DFT results

## MgZnGa2AlAs3S2 [R3m]
DFT-HSE06 results
calculated lowest direct bandgap: 1.47 eV
crystal density: 4.03 g/cm³
energy above the lowest-energy combination of other phases: 43 meV atom⁻¹

## rhombohedral KZr$_{3}$F$_{13}$ [R$\bar{3}$m, No. 166]
r2SCAN+rVV10 results
shear modulus: 32 GPa
modulus of elasticity: 81 GPa

## monoclinic ZrTaN$_{3}$ [Cm, No. 8]
DFT-r2SCAN results
ΔH$_{f}$: -1.48 eV/atom

## triclinic Mg$_{2}$BeSi$_{3}$N$_{6}$ [P1, No. 1]
DFT-r2SCAN results
crystal density: 3.20 g/cm³
energy above the lowest-energy combination of other phases: 34 meV atom⁻¹
atomisation energy per atom: 5.51 eV/atom

## triclinic NiAgZnBi$_{2}$ [P1, No. 1]
r2SCAN+rVV10 results
volume: 21.9 Å^3/atom

## triclinic AuScGeO$_{5}$ [P$\bar{1}$, No. 2]
DFT-r2SCAN results
crystal density: 6.17 g/cm³
energy above the lowest-energy combination of other phases: 63 meV atom⁻¹
atomisation energy per atom: 5.08 eV/atom

## cubic Ti$_{3}$Al$_{2}$O [P4$_{1}$32, No. 213]
DFT-r2SCAN results
calculated energy gap: 0.00 eV

## triclinic ordered AlGe$_{0.5}$Si$_{0.5}$Te$_{3}$ [P$\bar{1}$, No. 2]
r2SCAN+rVV10 results
net spin moment: 0.00 μ_B/atom